Calculated properties

tetragonal Cr$_{3}$Sr$_{2}$As$_{2}$O$_{2}$ (I$\bar{4}$m2, tetragonal), (001) biaxial strain, ε = -2%; r2SCAN; lattice constant a: 3.970 Å; lattice constant c: 19.07 Å; density: 5.667 g/cm³; mean distance to the nearest neighbour: 2.361 Å; shortest distance from O to its first shell of neighbours: 1.985 Å; longest distance from O to its first shell of neighbours: 1.985 Å
cubic Al$_{2}$Pd (Fm$\bar{3}$m, cubic); LDA; volume: 16.6 Å³/atom
trigonal GaSiSb (P$\bar{3}$m1, trigonal), lattice fixed to that of GaGeSb; r2SCAN; lowest optical phonon at the zone centre (negative if imaginary): 46.98 cm⁻¹
C40 tantalum disilicide; optB88-vdW; density of states within about 0.2 eV of the Fermi level: 0.338 states/eV per atom
Ca6ZrO8 (Fm-3m); PBEsol; static dielectric constant: 14.1
orthorhombic Zn$_{2}$MgO$_{3}$ (Cmc2$_{1}$, orthorhombic); SevenNet-l3i5 (machine-learned potential); formation energy: -1.84 eV/atom
orthorhombic AlY$_{2}$N$_{3}$ (Immm, orthorhombic); r2SCAN; lowest optical phonon at the zone centre (negative if imaginary): -297.5 cm⁻¹; mean electronic relative permittivity: 7.707; long-wavelength refractive index (mean over directions): 2.776
monoclinic NaK$_{3}$Cs$_{2}$H$_{4}$F$_{2}$ (C2, monoclinic), (001) biaxial strain, ε = +0.5%; PBEsol; energy relative to the unstrained cell: 0.103 meV/atom; mean in-plane stress, positive in tension: 0.144 GPa
BaPtWO6 (P312); LDA; elastic constant C13: 73.65 GPa; elastic constant C33: 106.9 GPa; elastic constant C44: 37.55 GPa; Poisson's ratio (Hill average): 0.353; longitudinal speed of sound in a polycrystal: 4.435 km/s; transverse speed of sound in a polycrystal: 2.113 km/s
monoclinic BiMg$_{2}$K$_{3}$O$_{6}$ (C2/m, monoclinic); MACE-MPA-0 (machine-learned potential) (remark: without LO-TO splitting); highest zone-center phonon frequency: 529 cm-1
trigonal Pd$_{2}$LaSrP$_{2}$ (P$\bar{3}$m1, trigonal); PET-MAD-S 1.6 (machine-learned potential); volume: 21.5 Å³/atom
rhombohedral HfGe$_{4}$SiN$_{8}$ (R3m, rhombohedral); PBEsol; formation energy: -0.39 eV/atom